Calculated properties

Cr₅NiTe₈ in P2/m
functional: PBEsol
D(E) averaged from about 0.4 eV below to about 0.4 eV above E_F: 0.512 states/eV per atom
spin polarization near E_F: 35.75 %
largest local spin magnetic moment μ_spin: 2.994 μB

Sc₄HfNi₅ in P4/mmm
functional: PBEsol
E_form: -0.49 eV per atom

Mg₂LuAu₂Ga₂ in R3̄m
functional: vdW-DF-cx
D(E) averaged from about 0.2 eV below to about 0.2 eV above E_F: 0.434 states/eV per atom

Mg2CoCuN2 in Pmmm
functional: BLYP
remark: doubtful: it includes the strain energy of another functional's geometry
E_form: -0.43 eV per atom

CsTlIn₂Cl₄ in P2/m
functional: HSE06
remark: doubtful: it includes the strain energy of another functional's geometry
E_form: -1.16 eV per atom

PbCa2NP in P4/mmm
functional: SevenNet-l3i5 (machine-learned potential)
remark: without LO-TO splitting
highest Γ-point phonon frequency: 408 1/cm

SbNi2GaO6 in R3
functional: vdW-DF-cx+U
calculated minimum direct band gap: 2.183 eV

C₇H₁₀NO₅P in P1̄, under an applied pressure of 2 GPa
functional: r²SCAN+D3(BJ)
lowest optical-branch frequency at the BZ center (negative for an imaginary mode): 68.05 1/cm

PdCo₂RhO₆ in R3, R3 configuration, 50% heteroatomic pairs
functional: CHGNet 0.3.0 (machine-learned potential)
Hill-averaged shear modulus G_H: 40.73 GPa
Hill-averaged Young's modulus: 111.3 GPa
elastic tensor component C11: 211.3 GPa
elastic tensor component C12: 127.4 GPa
elastic tensor component C13: 111.8 GPa
elastic tensor component C33: 152.9 GPa

antiperovskite Ba₃SnO, -3% axial strain in the [001] direction
functional: MACE-MPA-0 (machine-learned potential)
remark: without LO-TO splitting
highest Γ-point phonon frequency: 178 1/cm

ordered Cs₀.₅K₀.₅InO in Cm
functional: r2SCAN
mean atomic volume: 25.9 Å3/atom

PbHg₃Se₃Te in Pmm2
functional: r2SCAN
m_h* (harmonic average over directions): 1.393 m_e

ordered ZrTa₀.₅Nb₀.₅Ge in Immm, (001) in-plane biaxial strain of +1.2%
functional: r2SCAN
remark: doubtful: the average over energy may be far from the value at the Fermi level itself, and can even change the other way
D(E) averaged from about 0.2 eV below to about 0.2 eV above E_F: 0.461 states/eV per atom

WCu2Co in R-3m
functional: PET-OMat-S (machine-learned potential)
mean atomic volume: 13.1 Å3/atom

KAsTi₂O₆ in Amm2, under an applied pressure of 6 GPa
functional: PBEsol
m_h* (harmonic average over directions): 1.590 m_e

ordered Ga₀.₅Al₀.₅Bi in Pmm2, (001) in-plane biaxial strain of +3%
functional: r2SCAN
lattice constant a: 4.644 Å
unit-cell edge length b: 4.644 Å
lattice parameter c: 18.41 Å
ρ_calc: 6.455 g/cc
average nearest-neighbor distance: 2.782 Å
min. Ga–1NN distance: 2.780 Å